DFT results

We ran ωB97M-V//ωB97X-D3(BJ) on anion dissociation (ZrOBr₂⁻ → ZrBr₂⁻ + O, gas phase) (remark: not checked against measurements; a ground state's spin is unsure) and found that its D(0 K) is 8.04 eV.
We ran ωB97M-V//ωB97X-D3(BJ) on the gas-phase dissociation AlMe(O2CH)⁻ (rearranged) → Al(O2CH) + CH3⁻ (remark: not checked against measurements) and found that its D(0 K) is 2.85 eV.
We ran ωB97M-V//ωB97X-D3(BJ) on loss of OH⁺ from gaseous GeF$_{2}$(OH)⁺ to leave neutral GeF$_{2}$ (remark: not checked against measurements) and found that its D(0 K) is 5.57 eV.
When the gas-phase dissociation ZrCl4(py)⁺ → ZrCl3(py) + Cl⁺ (py: pyridine) is calculated with ωB97M-V//ωB97X-D3(BJ) (remark: not checked against measurements), the D(0 K) is 8.09 eV.
We ran ωB97M-V//ωB97X-D3(BJ) on formation of the Br⁺ fragment ion from gaseous CrOBr$_{3}$⁺ by neutral loss of CrOBr$_{2}$ (remark: not checked against measurements; unsure, as CCSD(T) disagrees; the double hybrid and the other functionals disagree; a ground state's spin is unsure) and found that its D(0 K) is 3.17 eV.
We ran ωB97M-V//ωB97X-D3(BJ) on the gas-phase dissociation MoCp2(OH)⁻ → MoCp2⁻ + OH (remark: not checked against measurements) and found that its D(0 K) is 3.35 eV.
When bond cleavage in isolated Nb(SiH$_{3}$)F$_{4}$⁻ giving NbF$_{4}$ + SiH$_{3}$⁻ is calculated with ωB97M-V//ωB97X-D3(BJ) (remark: not checked against measurements), the D(0 K) is 2.48 eV.
When the gas-phase dissociation nPr⁺ (rearranged) → C2H4 + CH3⁺ (parent molecule: propyl radical) is calculated with ωB97M-V//ωB97X-D3(BJ) (remark: not checked against measurements), the D(0 K) is 3.67 eV.
We ran ωB97M-V//ωB97X-D3(BJ) on the gas-phase dissociation MoCl(CO)5⁺ → MoCl(CO)4⁺ + CO (remark: not checked against measurements; far from the other functionals; a ground state's spin is unsure) and found that its D(0 K) is 1.34 eV.
We ran ωB97M-V//ωB97X-D3(BJ) on the gas-phase dissociation MoCl3(NCMe)⁺ → MoCl3⁺ + MeCN (NCMe: acetonitrile) (remark: not checked against measurements) and found that its D(0 K) is 2.84 eV.
We ran ωB97M-V//ωB97X-D3(BJ) on the gas-phase dissociation AlCl3(OH2)⁺ → AlCl3 + H2O⁺ (remark: not checked against measurements) and found that its D(0 K) is 3.21 eV.
When the gas-phase dissociation SnHEt2⁻ → SnHEt⁻ + C2H5 is calculated with ωB97M-V//ωB97X-D3(BJ) (remark: not checked against measurements), the D(0 K) is 2.24 eV.
When the gas-phase dissociation Ru(CO)(CNMe)⁺ → Ru(CNMe)⁺ + CO (CNMe: methyl isocyanide) is calculated with ωB97M-V//ωB97X-D3(BJ) (remark: not checked against measurements; unsure, as CCSD(T) disagrees), the D(0 K) is 1.68 eV.
When the gas-phase dissociation GaMe2(SiH3)⁻ → GaMe2 + SiH3⁻ is calculated with ωB97M-V//ωB97X-D3(BJ) (remark: not checked against measurements), the D(0 K) is 1.86 eV.
We ran ωB97M-V//ωB97X-D3(BJ) on the gas-phase dissociation InMe(OtBu)⁻ → InMe + OtBu⁻ (remark: not checked against measurements) and found that its D(0 K) is 1.92 eV.
When the gas-phase dissociation HfHCl2⁻ → HfHCl⁻ + Cl is calculated with ωB97M-V//ωB97X-D3(BJ) (remark: not checked against measurements), the D(0 K) is 5.41 eV.
We ran ωB97M-V//ωB97X-D3(BJ) on the gas-phase dissociation ZrCl3(NH2)⁺ → ZrCl2(NH2) + Cl⁺ (remark: not checked against measurements) and found that its D(0 K) is 8.16 eV.
We ran ωB97M-V//ωB97X-D3(BJ) on the gas-phase dissociation Mo(CO)3(PMe3)⁺ → Mo(CO)3⁺ + PMe3 (remark: not checked against measurements; far from the other functionals) and found that its D(0 K) is 2.63 eV.
We ran ωB97M-V//ωB97X-D3(BJ) on AlCl(NiPr$_{2}$)⁺ → AlCl⁺ + NiPr$_{2}$ (gas phase) (remark: not checked against measurements) and found that its D(0 K) is 4.87 eV.
When the breakup of the free negative ion ZnCl(OAc)⁻ into Zn(OAc) and Cl⁻ fragments is calculated with ωB97M-V//ωB97X-D3(BJ) (remark: not checked against measurements), the D(0 K) is 1.69 eV.
When the gas-phase dissociation MoO2EtCl⁻ → MoO2Et + Cl⁻ is calculated with ωB97M-V//ωB97X-D3(BJ) (remark: not checked against measurements), the D(0 K) is 2.91 eV.
When the gas-phase dissociation GeCl(NMe2)2⁺ → GeCl(NMe2)⁺ + NMe2 is calculated with ωB97M-V//ωB97X-D3(BJ) (remark: not checked against measurements), the D(0 K) is 2.74 eV.
When BiBr⁺ → Bi⁺ + Br in the gas phase is calculated with ωB97M-V//ωB97X-D3(BJ) (remark: not checked against measurements; an atom's spin-orbit lowering may be too small), the D(0 K) is 1.78 eV.
When the gas-phase dissociation GeMe3⁻ → GeMe2 + CH3⁻ is calculated with ωB97M-V//ωB97X-D3(BJ) (remark: not checked against measurements; a structure keeps a stray imaginary mode), the D(0 K) is 3.17 eV.